Calculations on a Ga–F defect pair (Ga_In–Fᵢ) in bixbyite indium sesquioxide [Ia3̄, no. 206] (charge 0, spin 1/2, on the In site with 6 O at a mean 2.18 Å, about C1 symmetry, nucleus: In with 6 O at 2.13 to 2.24 Å, 4.47 Å from the atom with the most spin) with HSE06 (remark: the isotropic part lacks core polarization) yield a principal ¹¹⁵In hyperfine value (smallest in size) of -20.6 MHz, a principal ¹¹⁵In hyperfine value (middle in size) of -27.6 MHz and a principal ¹¹⁵In hyperfine value (largest in size) of -27.9 MHz. With HSE06, we obtain for Li on Zn's site next to W on In's site in InGaZnO4 [P2/m] (Ga and Zn ordered in rows, charge 0, spin 1, on the In site with 6 O at a mean 2.19 Å, about C1 symmetry, nucleus: In with 6 O at 2.14 to 2.24 Å, 3.35 Å from the atom with the most spin) (remark: sensitive to the k-mesh; the isotropic part lacks core polarization) a principal ¹¹⁵In hyperfine value (smallest in size) of 230 MHz, a principal ¹¹⁵In hyperfine value (middle in size) of 231 MHz and a principal ¹¹⁵In hyperfine value (largest in size) of 238 MHz.